* NbVCSe2 (P3m1): r2SCAN+rVV10 bare Drude plasma energy 2.40 eV, smallest principal value of unscreened ħω_p 0.66 eV, lowest plasmon energy 8.39 eV, solar absorptance α$_s$ (opaque) 52 %, fraction of daylight transmitted by a 10-nm-thick film 29 %, width of the hyperbolic region 0.00 eV
* orthorhombic Pd$_3$Au$_4$In (Immm): r2SCAN bare Drude plasma energy 6.08 eV, smallest principal value of unscreened ħω_p 5.32 eV, plasmonic quality factor −ε$_1$/ε$_2$ at 633 nm 0.38, solar absorptance α$_s$ (opaque) 34 %, fraction of daylight transmitted by a 10-nm-thick film 28 %, width of the hyperbolic region 0.00 eV
* ScCuAg2 (I-4m2): r2SCAN bare Drude plasma energy 4.83 eV, smallest principal value of unscreened ħω_p 3.65 eV, lowest plasmon energy 10.11 eV, plasmonic quality factor −ε$_1$/ε$_2$ at 633 nm 0.27, solar absorptance α$_s$ (opaque) 41 %, fraction of daylight transmitted by a 10-nm-thick film 42 %
* monoclinic Mg$_6$Zn$_5$In (P2/m): r2SCAN bare Drude plasma energy 8.39 eV, smallest principal value of unscreened ħω_p 8.19 eV, lowest plasmon energy 11.74 eV, plasmonic quality factor −ε$_1$/ε$_2$ at 633 nm 2.1, solar absorptance α$_s$ (opaque) 14 %, fraction of daylight transmitted by a 10-nm-thick film 21 %
* orthorhombic Mg$_3$Pt$_5$ (Pbam): r2SCAN bare Drude plasma energy 4.15 eV, smallest principal value of unscreened ħω_p 3.96 eV, plasmonic quality factor −ε$_1$/ε$_2$ at 633 nm 0.39, solar absorptance α$_s$ (opaque) 33 %, fraction of daylight transmitted by a 10-nm-thick film 21 %, width of the hyperbolic region 0.00 eV
* hexagonal Ca$_2$NiCuP$_2$ (P$\bar{6}$m2): r2SCAN bare Drude plasma energy 3.76 eV, smallest principal value of unscreened ħω_p 0.50 eV, lowest plasmon energy 15.35 eV, solar absorptance α$_s$ (opaque) 57 %, fraction of daylight transmitted by a 10-nm-thick film 45 %, width of the hyperbolic region 0.29 eV
* orthorhombic LaInGaSn (Pmmm): r2SCAN bare Drude plasma energy 6.03 eV, smallest principal value of unscreened ħω_p 5.69 eV, lowest plasmon energy 12.85 eV, plasmonic quality factor −ε$_1$/ε$_2$ at 633 nm 0.81, solar absorptance α$_s$ (opaque) 28 %, fraction of daylight transmitted by a 10-nm-thick film 20 %
* B2 PbSe: r2SCAN+rVV10 bare Drude plasma energy 2.81 eV, lowest plasmon energy 0.69 eV, spectral width of the transmission window above the plasmon 0.00 eV, solar absorptance α$_s$ (opaque) 57 %, fraction of daylight transmitted by a 10-nm-thick film 20 %, average interband contribution to Im(ε) in the 800–2500 nm range 3.7
* tetragonal SrMg$_2$CoGa (P4/mmm): r2SCAN bare Drude plasma energy 1.94 eV, smallest principal value of unscreened ħω_p 1.83 eV, lowest plasmon energy 11.63 eV, solar absorptance α$_s$ (opaque) 51 %, fraction of daylight transmitted by a 10-nm-thick film 29 %, width of the hyperbolic region 0.00 eV
* cubic FeCuAl$_2$ (Fm$\bar{3}$m): r2SCAN bare Drude plasma energy 4.85 eV, lowest plasmon energy 17.84 eV, plasmonic quality factor −ε$_1$/ε$_2$ at 633 nm 0.18, solar absorptance α$_s$ (opaque) 41 %, fraction of daylight transmitted by a 10-nm-thick film 23 %, average interband contribution to Im(ε) in the 800–2500 nm range 29
* tetragonal BaNiPtGe$_2$ (I$\bar{4}$m2): r2SCAN bare Drude plasma energy 4.50 eV, smallest principal value of unscreened ħω_p 3.22 eV, lowest plasmon energy 11.98 eV, plasmonic quality factor −ε$_1$/ε$_2$ at 633 nm 0.49, solar absorptance α$_s$ (opaque) 45 %, fraction of daylight transmitted by a 10-nm-thick film 43 %
* Cr2CoNi9 (P4/mmm): r2SCAN bare Drude plasma energy 3.42 eV, smallest principal value of unscreened ħω_p 2.55 eV, lowest plasmon energy 11.62 eV, plasmonic quality factor −ε$_1$/ε$_2$ at 633 nm 0.41, solar absorptance α$_s$ (opaque) 31 %, fraction of daylight transmitted by a 10-nm-thick film 18 %
* MgZr3PdPt2In2 (Amm2): r2SCAN bare Drude plasma energy 3.14 eV, smallest principal value of unscreened ħω_p 1.36 eV, lowest plasmon energy 14.05 eV, plasmonic quality factor −ε$_1$/ε$_2$ at 633 nm 0.04, solar absorptance α$_s$ (opaque) 44 %, fraction of daylight transmitted by a 10-nm-thick film 20 %
* orthorhombic Cu$_2$Au$_3$Zn (Cmmm): r2SCAN bare Drude plasma energy 8.53 eV, plasmonic quality factor −ε$_1$/ε$_2$ at 633 nm 4.0, solar absorptance α$_s$ (opaque) 17 %, fraction of daylight transmitted by a 10-nm-thick film 51 %, width of the hyperbolic region 0.00 eV, average interband contribution to Im(ε) in the 800–2500 nm range 10
* HfAu6In (C2/m): r2SCAN bare Drude plasma energy 4.13 eV, smallest principal value of unscreened ħω_p 3.21 eV, lowest plasmon energy 11.37 eV, plasmonic quality factor −ε$_1$/ε$_2$ at 633 nm 0.44, solar absorptance α$_s$ (opaque) 35 %, fraction of daylight transmitted by a 10-nm-thick film 19 %
* orthorhombic CsPdH$_2$ (Cmcm): r2SCAN bare Drude plasma energy 2.57 eV, smallest principal value of unscreened ħω_p 0.51 eV, lowest plasmon energy 1.88 eV, threshold photon energy ħω_ib for interband absorption 1.97 eV, spectral width of the transmission window above the plasmon 0.08 eV, solar absorptance α$_s$ (opaque) 72 %
* rhombohedral Hf$_2$InC (R3m): r2SCAN bare Drude plasma energy 4.00 eV, smallest principal value of unscreened ħω_p 1.43 eV, lowest plasmon energy 15.59 eV, solar absorptance α$_s$ (opaque) 48 %, fraction of daylight transmitted by a 10-nm-thick film 30 %, width of the hyperbolic region 0.09 eV
* orthorhombic La$_3$ZrN$_4$ (Cmmm): r2SCAN bare Drude plasma energy 4.01 eV, smallest principal value of unscreened ħω_p 3.82 eV, lowest plasmon energy 1.34 eV, spectral width of the transmission window above the plasmon 0.06 eV, solar absorptance α$_s$ (opaque) 64 %, fraction of daylight transmitted by a 10-nm-thick film 67 %
* tetragonal SrRhSi (P4/nmm): r2SCAN+rVV10 bare Drude plasma energy 3.54 eV, smallest principal value of unscreened ħω_p 3.33 eV, lowest plasmon energy 10.78 eV, plasmonic quality factor −ε$_1$/ε$_2$ at 633 nm 0.40, solar absorptance α$_s$ (opaque) 50 %, fraction of daylight transmitted by a 10-nm-thick film 46 %
* tetragonal LaYSi (P4/nmm): r2SCAN bare Drude plasma energy 2.38 eV, lowest plasmon energy 13.08 eV, solar absorptance α$_s$ (opaque) 54 %, fraction of daylight transmitted by a 10-nm-thick film 23 %, width of the hyperbolic region 0.00 eV, average interband contribution to Im(ε) in the 800–2500 nm range 17
* orthorhombic Hf$_2$CuSi$_4$ (Cmcm): r2SCAN bare Drude plasma energy 3.53 eV, smallest principal value of unscreened ħω_p 2.16 eV, lowest plasmon energy 19.10 eV, solar absorptance α$_s$ (opaque) 44 %, fraction of daylight transmitted by a 10-nm-thick film 19 %, width of the hyperbolic region 0.00 eV
* orthorhombic KBaHg$_4$ (Imm2): r2SCAN bare Drude plasma energy 3.10 eV, smallest principal value of unscreened ħω_p 2.92 eV, lowest plasmon energy 6.52 eV, solar absorptance α$_s$ (opaque) 46 %, fraction of daylight transmitted by a 10-nm-thick film 34 %, width of the hyperbolic region 0.00 eV
* tetragonal Li$_4$MgPt$_2$In (P$\bar{4}$m2): r2SCAN bare Drude plasma energy 5.61 eV, smallest principal value of unscreened ħω_p 4.96 eV, lowest plasmon energy 7.12 eV, plasmonic quality factor −ε$_1$/ε$_2$ at 633 nm 1.6, solar absorptance α$_s$ (opaque) 25 %, fraction of daylight transmitted by a 10-nm-thick film 43 %
* rhombohedral V$_2$RuN (R3m): r2SCAN bare Drude plasma energy 4.05 eV, smallest principal value of unscreened ħω_p 3.61 eV, lowest plasmon energy 12.23 eV, plasmonic quality factor −ε$_1$/ε$_2$ at 633 nm 0.14, solar absorptance α$_s$ (opaque) 33 %, fraction of daylight transmitted by a 10-nm-thick film 8 %
* orthorhombic TaPt$_6$Cu$_5$ (Cmmm): r2SCAN bare Drude plasma energy 4.87 eV, smallest principal value of unscreened ħω_p 4.59 eV, plasmonic quality factor −ε$_1$/ε$_2$ at 633 nm 0.02, solar absorptance α$_s$ (opaque) 37 %, fraction of daylight transmitted by a 10-nm-thick film 17 %, width of the hyperbolic region 0.00 eV
* Y4PtGa12 (Im-3m): r2SCAN bare Drude plasma energy 3.66 eV, lowest plasmon energy 14.61 eV, plasmonic quality factor −ε$_1$/ε$_2$ at 633 nm 0.20, solar absorptance α$_s$ (opaque) 34 %, fraction of daylight transmitted by a 10-nm-thick film 17 %, average interband contribution to Im(ε) in the 800–2500 nm range 58
* tetragonal Zr$_3$Cu (P4/mmm): r2SCAN bare Drude plasma energy 3.46 eV, smallest principal value of unscreened ħω_p 2.92 eV, lowest plasmon energy 16.18 eV, plasmonic quality factor −ε$_1$/ε$_2$ at 633 nm 0.42, solar absorptance α$_s$ (opaque) 36 %, fraction of daylight transmitted by a 10-nm-thick film 23 %
* orthorhombic Ta$_3$Nb$_2$B$_6$ (Cmmm): r2SCAN bare Drude plasma energy 5.22 eV, smallest principal value of unscreened ħω_p 4.99 eV, lowest plasmon energy 23.17 eV, plasmonic quality factor −ε$_1$/ε$_2$ at 633 nm 0.05, solar absorptance α$_s$ (opaque) 40 %, fraction of daylight transmitted by a 10-nm-thick film 25 %
* V5W2Mo5 (C2/m): r2SCAN bare Drude plasma energy 5.80 eV, smallest principal value of unscreened ħω_p 5.43 eV, lowest plasmon energy 11.15 eV, plasmonic quality factor −ε$_1$/ε$_2$ at 633 nm 0.07, solar absorptance α$_s$ (opaque) 34 %, fraction of daylight transmitted by a 10-nm-thick film 16 %
* hexagonal Zr$_4$Mo$_3$ (P6/mmm): r2SCAN bare Drude plasma energy 4.26 eV, smallest principal value of unscreened ħω_p 3.64 eV, lowest plasmon energy 10.03 eV, plasmonic quality factor −ε$_1$/ε$_2$ at 633 nm 0.20, solar absorptance α$_s$ (opaque) 34 %, fraction of daylight transmitted by a 10-nm-thick film 14 %
* orthorhombic Rh$_6$Zn$_5$Sn (Cmmm): r2SCAN bare Drude plasma energy 5.86 eV, smallest principal value of unscreened ħω_p 5.69 eV, lowest plasmon energy 18.64 eV, solar absorptance α$_s$ (opaque) 40 %, fraction of daylight transmitted by a 10-nm-thick film 27 %, width of the hyperbolic region 0.00 eV
* tetragonal BaAg$_2$AlTe$_4$ (I$\bar{4}$2m): r2SCAN+rVV10 bare Drude plasma energy 1.92 eV, smallest principal value of unscreened ħω_p 1.52 eV, lowest plasmon energy 12.84 eV, solar absorptance α$_s$ (opaque) 74 %, fraction of daylight transmitted by a 10-nm-thick film 68 %, width of the hyperbolic region 0.00 eV